DFT results

ordered ScZr₀.₅Ti₀.₅In (P3̄m1, no. 164) was studied in DFT-r2SCAN (remark: doubtful: the reference from which the result counts may be unsound), where its mixing energy relative to ScZrIn and ScTiIn in the P63/mmc structure equals -17.48 meV/atom.